Crystal  Symmetry  Functional  max. static d$_{eff}$ (all polarizations parallel) [pm/V]  Static Kurtz–Perry effective NLO coefficient d$_{KP}$ [pm/V]
InP$_{3}$S$_{12}$Sb$_{2}$  I-4, No. 82  r2SCAN, static, by perturbation theory  49.04  35.90